{"formula": "aqueous etch step in which water breaks the Si-H bond of SiH(SiH3)2-H (cluster model for silicon) with the aid of HF", "case": "explicit solvation by 3 further H2O, 1 mol dm⁻³ etchant, by an associative mechanism", "xc": "PBE0-D3(BJ)/SMD//B3LYP-D4", "remark": "this method missed its lab check", "ΔG‡ at 25 °C (maximum rise in G from the reactants or any prior minimum) [kJ/mol]": 128.6, "common logarithm of the transition-state theory (TST) rate per bond per second in 1 molar etchant at 25 °C": -9.7}
{"formula": "amorphous indium gallium zinc oxide with an atomic ratio of In:Ga:Zn = 1:2:1", "case": "Ga atom (bonded to 4 O; 3.34 Å from the defect) at interstitial H (charge -1; as a hydroxyl; nearest metals Ga at 2.4 Å, In at 2.5 Å, Ga at 3.0 Å, In at 3.3 Å and Ga at 3.3 Å)", "xc": "r2SCAN", "remark": "such values missed their lab check; a learned potential made the glass; metals trap two of the electrons, and in HSE06 such forms are almost never as stable as charge +1; includes a lasting rearrangement of the glass", "nuclear quadrupole coupling constant C_Q of ⁷¹Ga [MHz]": 14.5, "asymmetry parameter η of the electric field gradient tensor": 0.44}
{"formula": "amorphous HfO2 with 6.7 OH/nm²", "case": "reaction triazole → C2H2N3* + H* (by N-H scission; triazole = 1,2,4-triazole), A = 1.19 nm² per cell", "xc": "ωB97M-V//r²SCAN+rVV10", "remark": "not checked against measurements; one patch of a glass that a learned potential made", "reaction energy from the separated reactants to the adsorbed products [eV]": -1.22}
{"formula": "the gas-phase dissociative electron attachment e⁻ + CoCl2(NH2) → CoCl(NH2)⁻ + Cl", "xc": "B2GP-PLYP-D3(BJ)//ωB97X-D3(BJ)", "remark": "not checked against measurements; an electronic state is unsure; spin-contaminated", "thermochemical threshold at 0 K [eV]": 0.23}
{"formula": "C vacancy near the interface of SiO2 on 4H-SiC(11-20)", "case": "site coordinated to 4 Si in the 4H-SiC layer, at a distance of 2.2 Å from interface 2", "xc": "HSE06", "remark": "one site in one model", "net spin moment of the cell at charge -2 [μ_B]": 0.00, "d(Si–Si), shortest across the vacancy in the -2 charge state [Å]": 2.44}
{"formula": "neodymium-doped HfO2 in the polar Pca2_1 phase, Nd on 6.25% of cation sites with compensating V_O on 1.56% of O sites", "case": "film orientation (111), 0% biaxial strain, Hf30Nd2O63 simulation cell, one quasi-random structure", "xc": "r²SCAN+rVV10", "average Bader charge of Nd [e]": 2.20, "average Bader charge of Hf [e]": 2.73, "average Bader charge of O [e]": -1.37}
{"formula": "gas-phase dissociative ionization e⁻ + AsHMe2 → AsHMe + CH3⁺ + 2 e⁻", "xc": "B2GP-PLYP-D3(BJ)//ωB97X-D3(BJ)", "remark": "not checked against measurements", "thermochemical threshold at 0 K [eV]": 12.41}
{"formula": "dried a-SiO2 with strained, exposed Si sites and 1.4 free OH/nm²", "case": "reaction O-H* + B2H6 → O-B2H5* + H2, A = 1.45 nm² per cell", "xc": "HSE06-D3(BJ)//r²SCAN+rVV10", "remark": "not checked against measurements; one patch of a glass that a learned potential made; other bonds change too; the gaseous product is hardly bound there; the slab has a lower form", "reaction energy from the separated reactants to the adsorbed products [eV]": 0.13}
{"formula": "clean W(110)", "case": "Mo(CO)6 adsorbed on a full inhibitor layer of butyltrihydroxysilane (bound by Si(nBu)(OH)3 → SiC4H11O3* + ½ H2; 5.4 per nm²), less one molecule per cell,, A = 1.48 nm² per cell", "xc": "r²SCAN+rVV10", "remark": "the reference layer relaxed to a lower form", "closest O···H contact, O of the molecule to H of an inhibitor [Å]": 2.30, "height of the precursor Mo atom above the topmost heavy atom of the undisturbed layer [Å]": 1.8, "net charge of the adsorbed molecule by Bader charge analysis [e]": -0.14}
{"formula": "single O_Rh defect on a site 0.7 Å under the stepped (211) surface of Rh", "case": "relaxed O position: off-site", "xc": "BEEF-vdW on rescaled rev-vdW-DF2 geometries", "remark": "the same calculation in rev-vdW-DF2 missed its lab check on pure metals; metastable, as the impurity lies lower away from the site", "substitution energy of O for Rh (O referenced to gas-phase H2O minus H2, Rh to solid Rh) [eV]": 1.74, "ΔE_seg (this site minus the equivalent site at 4.5 Å depth) [eV]": -1.87}
{"formula": "e + GeCl2(PH3) → Cl + GeCl(PH3)+ + 2e (dissociative ionization, gas phase)", "xc": "PBE0-D3(BJ)//ωB97X-D3(BJ)", "remark": "not checked against measurements", "thermochemical threshold at 0 K [eV]": 10.52}
{"formula": "an adlayer of Al(CH3) on Al-terminated γ-TiAl(110)", "case": "1.37 nm² cell", "xc": "rev-vdW-DF2", "remark": "not checked against measurements", "E_f per adsorbate at 0.7 nm⁻² (average, referenced to Al(s), CH4(g) and H2(g)) [eV]": -0.28, "E_f per adsorbate at 4.4 nm⁻² (average, referenced to Al(s), CH4(g) and H2(g)) [eV]": -0.24, "E_f per adsorbate at 5.8 nm⁻² (average, referenced to Al(s), CH4(g) and H2(g)) [eV]": -0.10, "E_f per adsorbate at 7.3 nm⁻² (average, referenced to Al(s), CH4(g) and H2(g)) [eV]": 0.00, "E_f per adsorbate at 8.8 nm⁻² (average, referenced to Al(s), CH4(g) and H2(g)) [eV]": 0.11, "E_f per adsorbate at 9.5 nm⁻² (average, referenced to Al(s), CH4(g) and H2(g)) [eV]": 0.22}
{"formula": "wurtzite Al0.67Sc0.33N with 8.33% La on the cation sublattice", "case": "(0001) monodomain film, in-plane biaxial strain -2%, a single quasi-random Al28Sc16La4N48 configuration", "xc": "LDA", "remark": "not checked against measurements", "stiffness tensor element c11 [GPa]": 259, "stiffness tensor element c12 [GPa]": 149, "stiffness tensor element c13 [GPa]": 126, "stiffness tensor element c33 [GPa]": 233, "stiffness tensor element c44 [GPa]": 66}
{"formula": "self-trapped hole center in a-InGaZnO4 (peroxide configuration, q = +2)", "case": "in the few-Å vicinity of a VBM O atom, initially threefold coordinated (Ga 1.79 Å, Zn 1.90 Å, Zn 2.05 Å)", "xc": "HISS", "remark": "a learned potential made the glass; not checked against measurements, and a related check on crystals missed; one site in one model", "(0/+2) defect level below the bottom of the conduction band [eV]": 2.03, "(0/+2) defect level above the top of the valence band [eV]": 1.24}
{"formula": "amorphous indium gallium zinc oxide with an atomic ratio of In:Ga:Zn = 3:2:1", "case": "H atom (neighbours In at 1.78 Å (which has 4 O), Zn at 2.03 Å (4 O); nearest O at 2.55 and 2.82 Å) at an O vacancy holding two H (charge 0; as two H on metals; the missing O was bonded to 2 In and 1 Zn; nearest metals In at 2.0 Å, Zn at 2.3 Å, In at 2.4 Å, Ga at 2.8 Å and Ga at 3.4 Å)", "xc": "LAK on r²SCAN geometries", "remark": "such values missed their lab check, which had only other elements; a learned potential made the glass", "²H quadrupole coupling C_Q (eQV_zz/h) [MHz]": 0.063, "asymmetry parameter η of the electric field gradient tensor": 0.15}
{"formula": "amorphous indium gallium zinc oxide with an atomic ratio of In:Ga:Zn = 1:3:6", "case": "Zn atom (bonded to 4 O; 2.69 Å from the defect) at interstitial H (charge +1; as a hydroxyl; nearest metals Zn at 2.4 Å, Zn at 2.5 Å, Zn at 2.7 Å, Ga at 2.9 Å and In at 2.9 Å)", "xc": "r2SCAN", "remark": "not checked against measurements; a learned potential made the glass; without the cell's charged background, about 0.2 eV higher per unit of positive charge; with the core hole its sign may differ", "initial-state Zn 1s core-level shift (CLS) from the mean Zn binding energy in the defect-free film [eV]": -0.62, "initial-state Zn 1s core-level binding energy shift relative to the same atom in the defect-free structure [eV]": 0.29}
{"formula": "pristine p(2×2)-reconstructed Si(100) with buckled dimers", "case": "surface Si atom (bonded to 4 Si, and to Hf of the adsorbate; 1.6 Å below the adsorbate-free surface's top heavy atom) beside reacted HfCl4 (split into Cl2Hf (on Si) and 2 × Cl (on Si)), adsorbed at an areal density of 0.85/nm²", "xc": "r²SCAN on r²SCAN+rVV10 geometries", "remark": "other products may be lower", "ground-state QTAIM charge of Si [e]": -0.28, "Si Bader charge (core-hole state, incl. hole charge) [e]": -1.43}
{"formula": "uncovered W(110) vs. NH2/NH-terminated amorphous Si3N4 (4.3 and 4.3 per nm² respectively)", "case": "initial uptake of Mo(C6H6)2 after the inhibitor (dimethylamino)trimethylsilane (100 Pa; a full layer wherever it stays), precursor gas at 10 Pa", "xc": "transition-state theory on r²SCAN+rVV10 (no better than guessing on published processes)", "remark": "this method missed its lab check on sticking probabilities; first steps on ideal surfaces, not a film's selectivity; one patch of a glass that a learned potential made; the limits are for a further step that takes 1 s or no time; the slab has a lower form; this approach missed its lab check on selectivity; uptake on Si3N4 may be too low; uptake on W(110) is rough", "lower bound on the orders of magnitude by which uptake is faster on W(110) than on Si3N4 at 150 °C": 2.5, "lower bound on the orders of magnitude by which uptake is faster on W(110) than on Si3N4 at 250 °C": 2.1, "lower bound on the orders of magnitude by which uptake is faster on W(110) than on Si3N4 at 350 °C": 1.9, "log10(uptake rate on W(110) / uptake rate on Si3N4) at 150 °C, upper limit": 6.2, "log10(uptake rate on W(110) / uptake rate on Si3N4) at 250 °C, upper limit": 5.0, "log10(uptake rate on W(110) / uptake rate on Si3N4) at 350 °C, upper limit": 4.1}
{"formula": "bare Ru(0001)", "case": "reaction Ru(EtCp)2 → C14H17Ru* + H* (by C-H scission; Ru(EtCp)2 = bis(ethylcyclopentadienyl)ruthenium) at a full inhibitor layer of hexamethyldisilazane (bound by SiMe3(NHSiMe3) → Si2C6H18N* + ½ H2; 1.9 per nm²), less one molecule per cell,, 1.57 nm² cell", "xc": "r²SCAN+rVV10", "remark": "not checked against measurements; other bonds change too", "reaction energy from the separated reactants to the adsorbed products [eV]": -1.97}
{"formula": "wurtzite AlN", "sg": "P63mc", "case": "C on N's site next to interstitial H, in its lowest form at each charge", "xc": "r2SCAN", "remark": "not checked against measurements", "algebraically smallest eigenvalue of Pij, the elastic dipole tensor, in the 0 charge state (positive if the crystal expands) [eV]": 2.8, "middle principal value of the elastic dipole tensor Pij at q = 0 (positive = expands the crystal) [eV]": 8.0, "maximum eigenvalue of the elastic dipole tensor Pij for q = 0 (positive = expansive) [eV]": 8.2}
{"formula": "reaction Al(acac)* → Al* + acac* on Al/Ir-terminated IrAl(110)", "case": "acac: acetylacetonate", "xc": "rev-vdW-DF2", "remark": "this method puts whole depositions too far uphill", "ΔrE for separately adsorbed species [eV]": 1.41}
{"formula": "amorphous indium gallium zinc oxide with an atomic ratio of In:Ga:Zn = 4:1:1", "case": "O atom (bonded to 3 In and 1 Zn; 2.58 Å from the defect) at an O vacancy holding one H (charge -1; as H on metal; the missing O was bonded to 3 In and 1 Zn; nearest metals Zn at 1.6 Å, In at 2.1 Å, In at 2.2 Å, In at 3.6 Å and In at 3.7 Å)", "xc": "r2SCAN", "remark": "such values missed their lab check; a learned potential made the glass; it may ionize in a larger cell; metals trap two of the electrons, and in HSE06 such forms are almost never as stable as charge +1; includes a lasting rearrangement of the glass", "NQCC C_Q for ¹⁷O [MHz]": 3.03, "asymmetry parameter η of the electric field gradient tensor": 0.66}
{"formula": "the gas-phase reaction CH3NCO → CH3N + CO", "xc": "r²SCAN+rVV10//PBE0-D3(BJ)", "remark": "not checked against measurements", "enthalpy of reaction at 298 K [kJ/mol]": 329.8}
{"formula": "4H-carborundum", "case": "Zn_{C}, site 2b, first coordination shell 4 × Si, average site–Si distance 1.88 Å", "xc": "DD-RSH-CAM", "(0/+1) defect level above the top of the valence band [eV]": 1.82, "(0/+1) defect level below the bottom of the conduction band [eV]": 1.51, "(−1/0) defect level above the top of the valence band [eV]": 2.47, "(−1/0) defect level below the bottom of the conduction band [eV]": 0.87, "(−2/−1) defect level above the top of the valence band [eV]": 2.94, "(−2/−1) defect level below the bottom of the conduction band [eV]": 0.40}
{"formula": "amorphous Al2O3 with 7.2 OH/nm²", "case": "reaction O-H* + Si(nPr)Cl3 → O-Si(nPr)Cl2* + HCl (Si(nPr)Cl3 = trichloro(propyl)silane), A = 1.11 nm² per cell", "xc": "r²SCAN+rVV10", "remark": "one patch of a glass that a learned potential made; other bonds change too; the slab has a lower form", "Si–O bond length of the newly formed bond in the product [Å]": 1.57}
{"formula": "reaction Al(N(CH3)2)2(Cp)* → Al(N(CH3)2)(Cp)* + N(CH3)2* on Al-terminated RuAl(100)", "xc": "rev-vdW-DF2", "remark": "this method puts whole depositions too far uphill", "ΔrE for separately adsorbed species [eV]": 0.59}
{"formula": "α-molybdenum(IV) telluride", "case": "Cl_{i}", "xc": "HSE06", "remark": "a lower state may be missing; this method missed its lab check", "(−1/+1) defect level above the top of the valence band [eV]": 0.31, "(−1/+1) defect level below the bottom of the conduction band [eV]": 0.90}
{"formula": "Hg1 Pb1 Sr1", "sg": "P63mc, No. 186", "case": "geometry optimized at the r²SCAN level", "xc": "r²SCAN+SOC + Boltzmann transport with a constant mean free path", "remark": "not checked against measurements", "transverse orbital magnetoresistance ratio averaged over three axes for field times mean free path of 100 T nm [%]": 4.5, "transverse orbital magnetoresistance ratio averaged over three axes for field times mean free path of 1000 T nm [%]": 150, "ordinary (orbital) longitudinal magnetoresistance averaged over three axes at a field–mean-free-path product of 100 T nm [%]": 1.3, "ordinary (orbital) longitudinal magnetoresistance averaged over three axes at a field–mean-free-path product of 1000 T nm [%]": 18}
{"formula": "gaseous BCl2(NEtMe)", "case": "name: dichloro(ethylmethylamino)borane", "xc": "PBE0-D3(BJ)//ωB97X-D3(BJ)", "remark": "not checked against measurements; the ion is at best metastable", "vertical photodetachment energy of the anion [eV]": 0.73}
{"formula": "the aqueous cleavage of the Si-O bond of Si(OH)F2-OSi(OH)3 (a cluster model of SiO2) by HF2⁻", "case": "3 further explicit waters, etchant at 1 mol/L, associative path", "xc": "ωB97M-V/C-PCM//B3LYP-D4", "remark": "this method missed its lab check", "ΔG‡ at 25 °C (maximum rise in G from the reactants or any prior minimum) [kJ/mol]": 44.9, "common logarithm of the transition-state theory (TST) rate per bond per second in 1 molar etchant at 25 °C": 4.9}
{"formula": "interstitial F in an W(110)-electroded amorphous HfO2 stack with an areal O excess of 6.2 nm⁻²", "case": "2.2 Å from the outermost atomic plane of the electrode at interface 1, 8.8×10¹³ cm⁻²", "xc": "HSE06", "remark": "one site in one model; not checked against measurements", "E_f(EF,electrode) relative to molecular F2 [eV]": -3.86}
{"formula": "gaseous Y(tBu)Cl2⁻", "case": "doublet, anion of: (tert-butyl)dichloroyttrium", "xc": "ωB97X-D3(BJ)", "central atom–ligand distance d(Y–C) [Å]": 2.327, "central atom–ligand distance d(Y–Cl) [Å]": 2.519, "smallest C–Y–Cl bond angle [deg]": 105, "widest angle at yttrium between Y–C and Y–Cl bonds [deg]": 106, "∠Cl–Y–Cl [deg]": 115}